Simulation summary

- reaction Hf(NH3)Cp2Cl* → HfCp2Cl* + NH3* on Hf/N-terminated HfN(100): harmonic transition-state theory on rev-vdW-DF2 (remark: this method missed its lab check on barriers) log10 of the forward rate constant in s⁻¹ (200 °C) 7.7, log10 of the forward rate constant in s⁻¹ (300 °C) 8.7, log10 of the forward rate constant in s⁻¹ (400 °C) 9.4, log10 of the backward rate constant in s⁻¹ (300 °C, per site at unit coverages) -5.5
- an In vacancy near the interface of Al2O3 on cation-terminated In0.5Ga0.5As(001), 6.4 Å into the In0.5Ga0.5As from interface 2, the lower cation-terminated (001) face of In0.5Ga0.5As against Al2O3, at a site bonded to 4 As: TASK (remark: one site in one model; shallow levels aren't counted; the defect moves or rebonds away from this site) stable charge with the Fermi level at the VBM of In0.5Ga0.5As 1 e, stable charge with the Fermi level at the CBM of In0.5Ga0.5As -3 e
- GaN, Be–Mn defect pair (Be_Ga–Mn_Ga), +1 charge state, spin-1, near-Cs symmetry: r2SCAN on HSE06 geometries net spin on all the Be atoms 0.01 electrons, net spin on all the Ga atoms 0.11 electrons, net spin on all the Mn atoms 1.95 electrons, net spin on all the N atoms -0.07 electrons
- substitutional Ir on a top-layer N site of the TiN(100) surface, Ir displaced from the lattice site after relaxation: rev-vdW-DF2 (remark: this method missed its lab check on pure metals; run without spin, though it may be magnetic) substitution energy (Ir taken from solid Ir, N returned to gaseous NH3 minus 3/2 H2) 2.68 eV, segregation energy (from the like site 4.3 Å deep, negative if this site is favored) -4.53 eV
- rock salt GaN with Sr on 4.17% of the cation sites and Si on 4.17% of the cation sites, stress-free, one quasi-random Ga44Sr2Si2N48 cell: LDA (remark: the same calculation in r2SCAN+rVV10 missed its lab check) energy relative to the wurtzite phase 816.4 meV per formula unit
- amorphous gallium zinc oxide with an atomic Ga:Zn ratio of 1:2, Zn atom (bonded to 4 O; 3.29 Å from the defect) at interstitial H (charge -1; as H on metal; nearest metals Zn at 1.6 Å, Zn at 2.0 Å, Zn at 2.7 Å, Zn at 2.9 Å and Zn at 3.0 Å): LAK on r2SCAN geometries (remark: such values missed their lab check; a learned potential made the glass; usually not the lowest form at this charge; includes a lasting rearrangement of the glass) quadrupole coupling C_Q of ⁶⁷Zn 22.6 MHz
- atomic C adsorbate on the Mo(111) slab, lowest-energy site at a coverage of 1.9 C/nm²: rev-vdW-DF2 height of C above the clean surface's top atoms 0.38 Å, distance from C to the nearest Mo 2.06 Å, Bader charge of C -1.14 e
- 3-atom Bi cluster on β-Si3N4(10-10) with 4.5 NH2 and 4.5 NH per nm², most stable horizontal arrangement: r2SCAN+rVV10 shortest Bi-Bi distance within the cluster 2.92 Å, shortest distance to a surface N atom 2.51 Å, net Bader charge on the cluster -0.04 e, net Hirshfeld spin moment on the cluster 0.9 μB, adhesion energy against the free cluster frozen in this shape (positive if bound) 1.08 eV
- short-circuited Pt(110)/Hf0.5Zr0.5O2(001)/Pt(110) capacitor with a monoclinic (P21/c) film, 8 cation planes thick, ordered alloy, clamped to the polar phase's lattice, twofold axis a along the polar phase's long axis, fcc Pt strained to fit the film, abrupt single-domain model: RPBE on r2SCAN+rVV10 geometries (remark: the same calculation in HSE06 missed its lab check; the electrode is strained by up to 5.7%; an electrode reconstructed) electron barrier (mean of both interfaces) 1.76 eV, hole barrier (mean of both interfaces) 2.17 eV
- Si(111), with one H on each top Si atom, etch step (*Si)2SiI2 → the surface without it + SiI2(g) (SiI2 leaving; once the site has reacted with 1 HI), 1.15 nm² cell: r2SCAN+rVV10 (remark: its k-points omit Γ, so the gap may be too wide) highest occupied level of the slab (before the step, relative to vacuum) -5.36 eV, lowest unoccupied level of the slab (before the step, relative to vacuum) -3.89 eV, highest occupied level of the slab (after the step, with any gaseous product gone, relative to vacuum) -5.01 eV, lowest unoccupied level of the slab (after the step, with any gaseous product gone, relative to vacuum) -4.26 eV
- vertically stacked bilayer of ZrSSe over SnSe2 (ZrSSe ordered S-Zr-Se from below) at the midway point between AbC AcB and AbC BaC stacking, anion positions in capital letters, lowest plane first, strained to remove the lattice mismatch: HSE06-D3(BJ) on r2SCAN+rVV10 geometries (remark: not checked against measurements) electrostatic potential step (vacuum above minus below) -93.8 mV
- Au monomer on bare InP(110): transition-state theory on PBEsol with r2SCAN+rVV10's prefactor (remark: the same calculation in r2SCAN+rVV10 missed its lab check on barriers; the program warned about an electronic state) rate per path of hopping in the easiest direction (25 °C) 6.2e+10 s⁻¹